Computed values

[r2SCAN] AgCa8Sn2 [C2/m]: electrons per atom (filled shells, Ag 4d) = 9.9, band centre from the Fermi level (filled shells, Ag 4d) = -4.96 eV, electrons per atom (filled shells, Sn 5s) = 1.7, band centre from the Fermi level (filled shells, Sn 5s) = -7.48 eV, electrons per atom (filled shells, Sn 5p) = 4.5, band centre from the Fermi level (filled shells, Sn 5p) = -2.03 eV
[r2SCAN] GaIn2Mg6 [P-62m]: electrons per atom (filled shells, Ga 4p) = 3.7, band centre from the Fermi level (filled shells, Ga 4p) = -2.49 eV
[r2SCAN] MnPRh [P-62m]: electrons per atom (filled shells, Mn 3d) = 5.6, band centre from the Fermi level (filled shells, Mn 3d) = -3.19 eV, electrons per atom (filled shells, Rh 4d) = 8.3, band centre from the Fermi level (filled shells, Rh 4d) = -3.63 eV, electrons per atom (filled shells, P 3p) = 3.8, band centre from the Fermi level (filled shells, P 3p) = -5.48 eV
[r2SCAN+U+rVV10] CsV(C2O4)2·6H2O [C2/m]: electrons per atom (filled shells, C 2p) = 1.9, band centre from the valence band top (filled shells, C 2p) = -7.23 eV, electrons per atom (filled shells, O 2p) = 4.8, band centre from the valence band top (filled shells, O 2p) = -4.47 eV
[r2SCAN] O6PdRhSr2 [C2/m]: electrons per atom (filled shells, Pd 4d) = 8.0, band centre from the valence band top (filled shells, Pd 4d) = -4.01 eV, electrons per atom (filled shells, Rh 4d) = 6.9, band centre from the valence band top (filled shells, Rh 4d) = -3.74 eV, electrons per atom (filled shells, O 2p) = 5.0, band centre from the valence band top (filled shells, O 2p) = -3.09 eV
[r2SCAN] Ca2RhPt3Ga4 [P-4m2]: electrons per atom (filled shells, Rh 4d) = 8.5, band centre from the Fermi level (filled shells, Rh 4d) = -2.38 eV, electrons per atom (filled shells, Pt 5d) = 9.1, band centre from the Fermi level (filled shells, Pt 5d) = -3.72 eV, electrons per atom (filled shells, Ga 4s) = 1.3, band centre from the Fermi level (filled shells, Ga 4s) = -6.87 eV
[r2SCAN] FeNi3Pd4 [C2/m]: electrons per atom (filled shells, Fe 3d) = 6.4, band centre from the Fermi level (filled shells, Fe 3d) = -3.79 eV, electrons per atom (filled shells, Ni 3d) = 8.8, band centre from the Fermi level (filled shells, Ni 3d) = -1.91 eV, electrons per atom (filled shells, Pd 4d) = 9.3, band centre from the Fermi level (filled shells, Pd 4d) = -3.36 eV
[r2SCAN] CaCuN [P4/mmm]: electrons per atom (filled shells, Cu 3d) = 9.5, band centre from the Fermi level (filled shells, Cu 3d) = -3.55 eV, electrons per atom (filled shells, N 2p) = 4.8, band centre from the Fermi level (filled shells, N 2p) = -3.26 eV
[r2SCAN] AuPt2Sr5 [I4/mcm]: electrons per atom (filled shells, Pt 5d) = 9.5, band centre from the Fermi level (filled shells, Pt 5d) = -2.92 eV, electrons per atom (filled shells, Au 5d) = 9.9, band centre from the Fermi level (filled shells, Au 5d) = -4.39 eV
[r2SCAN+rVV10] C14H12InN5O8 [Aea2]: electrons per atom (filled shells, O 2p) = 4.7, band centre from the valence band top (filled shells, O 2p) = -2.70 eV, electrons per atom (filled shells, N 2p) = 3.3, band centre from the valence band top (filled shells, N 2p) = -4.71 eV, electrons per atom (filled shells, H 1s) = 0.6, band centre from the valence band top (filled shells, H 1s) = -5.51 eV
[r2SCAN] Al3CuGd2Si2Y [Amm2]: electrons per atom (filled shells, Cu 3d) = 9.7, band centre from the Fermi level (filled shells, Cu 3d) = -3.82 eV, electrons per atom (filled shells, Al 3p) = 2.2, band centre from the Fermi level (filled shells, Al 3p) = -3.36 eV, electrons per atom (filled shells, Si 3p) = 2.9, band centre from the Fermi level (filled shells, Si 3p) = -2.85 eV
[r2SCAN] AuBaGa [P6_3/mmc]: electrons per atom (filled shells, Ga 4p) = 2.7, band centre from the Fermi level (filled shells, Ga 4p) = -2.02 eV
[r2SCAN+U] VW3(PO4)6 [P1]: electrons per atom (filled shells, V 3d) = 3.0, band centre from the valence band top (filled shells, V 3d) = -2.28 eV, electrons per atom (filled shells, W 5d) = 3.2, band centre from the valence band top (filled shells, W 5d) = -5.94 eV, electrons per atom (filled shells, P 3p) = 1.0, band centre from the valence band top (filled shells, P 3p) = -7.18 eV
[r2SCAN] AlAu4Ba2Si3 [P-4m2]: electrons per atom (filled shells, Si 3p) = 3.3, band centre from the Fermi level (filled shells, Si 3p) = -3.08 eV
[r2SCAN+rVV10] AsK2SbZn2 [P-6m2]: electrons per atom (filled shells, Sb 5p) = 4.7, band centre from the valence band top (filled shells, Sb 5p) = -2.18 eV, electrons per atom (filled shells, As 4s) = 1.8, band centre from the valence band top (filled shells, As 4s) = -10.74 eV, electrons per atom (filled shells, As 4p) = 4.7, band centre from the valence band top (filled shells, As 4p) = -2.33 eV
[r2SCAN] AlCs2H6Rb [Fm-3m]: electrons per atom (filled shells, Cs 5p) = 6.0, band centre from the valence band top (filled shells, Cs 5p) = -8.09 eV, electrons per atom (filled shells, Rb 4p) = 6.0, band centre from the valence band top (filled shells, Rb 4p) = -10.84 eV, electrons per atom (filled shells, Al 3p) = 2.2, band centre from the valence band top (filled shells, Al 3p) = -2.06 eV
[r2SCAN] B4Ca5Ni15 [P6_3/mmc]: electrons per atom (filled shells, Ni 3d) = 8.9, band centre from the Fermi level (filled shells, Ni 3d) = -1.92 eV, electrons per atom (filled shells, B 2p) = 2.8, band centre from the Fermi level (filled shells, B 2p) = -4.32 eV
[r2SCAN+rVV10] K2HfCl6 [P21/c]: electrons per atom (filled shells, K 3p) = 6.0, band centre from the valence band top (filled shells, K 3p) = -11.10 eV, electrons per atom (filled shells, Hf 5d) = 2.4, electrons per atom (filled shells, Cl 3p) = 5.5, band centre from the valence band top (filled shells, Cl 3p) = -1.19 eV
[r2SCAN+U] Br2Cl4Cs2Np [I4/mmm]: electrons per atom (filled shells, Cs 5p) = 6.0, band centre from the valence band top (filled shells, Cs 5p) = -6.48 eV, electrons per atom (filled shells, Np 6d) = 2.2, electrons per atom (filled shells, Np 5f) = 3.8, band centre from the valence band top (filled shells, Np 5f) = -0.68 eV, electrons per atom (filled shells, Br 4p) = 5.4
[r2SCAN] GeOsSiY [P2_1/m]: electrons per atom (filled shells, Y 4d) = 2.1, band centre from the Fermi level (filled shells, Y 4d) = -2.74 eV, electrons per atom (filled shells, Os 5d) = 7.3, band centre from the Fermi level (filled shells, Os 5d) = -3.15 eV, electrons per atom (filled shells, Ge 4s) = 1.4, band centre from the Fermi level (filled shells, Ge 4s) = -9.22 eV
[r2SCAN+rVV10] PaRb2ScSe4 [P2/m]: electrons per atom (filled shells, Rb 4p) = 6.0, band centre from the Fermi level (filled shells, Rb 4p) = -12.74 eV, electrons per atom (filled shells, Sc 3d) = 1.6, electrons per atom (filled shells, Pa 6d) = 2.6, electrons per atom (filled shells, Pa 5f) = 1.8, band centre from the Fermi level (filled shells, Pa 5f) = -1.17 eV
[r2SCAN+U] VSiO3 [C2/c]: electrons per atom (filled shells, V 3d) = 3.5, band centre from the valence band top (filled shells, V 3d) = -1.03 eV, electrons per atom (filled shells, Si 3p) = 0.9, band centre from the valence band top (filled shells, Si 3p) = -7.79 eV, electrons per atom (filled shells, O 2p) = 5.1, band centre from the valence band top (filled shells, O 2p) = -6.06 eV
[r2SCAN] IrPdSc2 [Fm-3m]: electrons per atom (filled shells, Sc 3d) = 1.8, band centre from the Fermi level (filled shells, Sc 3d) = -2.82 eV, electrons per atom (filled shells, Ir 5d) = 8.1, band centre from the Fermi level (filled shells, Ir 5d) = -2.96 eV, electrons per atom (filled shells, Pd 4d) = 9.3, band centre from the Fermi level (filled shells, Pd 4d) = -3.78 eV
[r2SCAN] C2InSY4 [P-6m2]: electrons per atom (filled shells, Y 4d) = 1.8, electrons per atom (filled shells, In 5s) = 1.3, band centre from the Fermi level (filled shells, In 5s) = -4.66 eV, electrons per atom (filled shells, In 5p) = 2.1, band centre from the Fermi level (filled shells, In 5p) = -1.18 eV, electrons per atom (filled shells, C 2p) = 3.4